DFT results

orthorhombic NiTeSe5 [Immm, #71] by r²SCAN+rVV10 → magnetic moment 0.0 μB/atom